Calculated properties

| Compound | Symmetry | Method | Splitting of the top two valence bands [eV] |
|---|---|---|---|
| monoclinic O₁₂S₃Sb₂ | P2₁/c | r²SCAN | 0.00 |
| orthorhombic AsFO₄Sn | Pnma | r²SCAN | 0.00 |
| KFeAlH6 | P312 | r²SCAN | 0.14 |
| cubic B₁₂H₁₂K₂ | Fm-3 | r²SCAN | 0.00 |
| orthorhombic Ba₂S₅TeZn | Cmc2₁ | r2SCAN+rVV10 | 0.15 |
| monoclinic As₃Be₂Ge₂P | C2 | r²SCAN | 0.00 |
| monoclinic cesium rubidium lanthanum fluoride CsRb₂LaF₆ | C2/m | r²SCAN | 0.03 |
| Ca3MgSi2O8 | C2/c | r²SCAN | 0.00 |
| monoclinic CuFLi₂O₂ | C2/m | r²SCAN | 0.00 |
| tetragonal Ge₃O₄ | P4₂/mbc | r²SCAN | 0.00 |
| triclinic C₇H₇BrN₂S | P-1 | r2SCAN+rVV10 | 0.00 |
| NaAcOsO6 | P312 | r²SCAN | 0.05 |
| orthorhombic potassium lithium indium phosphide K₂LiInP₂ | Ibam | r2SCAN+rVV10 | 0.11 |
| monoclinic cesium lanthanum bromide Cs₃LaBr₆ | C2/c | r2SCAN+rVV10 | 0.00 |
| Tm2Si2O7 | P-1 | r²SCAN | 0.08 |
| rhombohedral thulium uranium oxide Tm₆UO₁₂ | R-3 | r²SCAN | 0.01 |
| KAcTeSe | R3m | r2SCAN+rVV10 | 0.00 |
| rhombohedral thallium samarium selenide TlSmSe₂ | R-3m | r2SCAN+rVV10 | 1.03 |
| cubic potassium strontium iodide K₆SrI₈ | Fm-3m | r2SCAN+rVV10 | 0.00 |
| Sr2OTe | Cmcm | r2SCAN+rVV10 | 0.43 |
| trigonal scandium gallium fluoride Sc₂GaF₉ | P-3m1 | r²SCAN | 0.00 |
| triclinic Cl₈CsH₂Ta | P-1 | r2SCAN+rVV10 | 0.06 |
| Sr4OI6 | P63mc | r2SCAN+rVV10 | 0.01 |
| monoclinic BaO₈TeV₂ | P2₁/c | r²SCAN | 0.07 |
| Ba2Mg3H10 | C2/m | r²SCAN | 0.01 |
| CsSrAs | Pnma | r2SCAN+rVV10 | 0.00 |
| triclinic C₁₁H₁₂FIN₄O₃ | P1 | r2SCAN+rVV10 | 1.01 |
| monoclinic C₈H₁₂BGaIN₄S₂ | C2/m | r2SCAN+rVV10 | 0.15 |
| monoclinic sodium thorium sulfide Na₄ThS₄ | C2/m | r2SCAN+rVV10 | 0.00 |
| orthorhombic antiperovskite Ba₃OSi | - | r2SCAN+rVV10 | 0.00 |
| tetragonal Ti₂Ni₂AlBi intermetallic | I-42d | r²SCAN | 0.00 |
| triclinic C₁₂H₉BrCl₃NO | P-1 | r2SCAN+rVV10 | 0.01 |